## HgBe₂P₂ (space group P3̄m1, trigonal)
DFT-r2SCAN results
density of states within about 0.2 eV of the Fermi energy: 0.206 states/eV per atom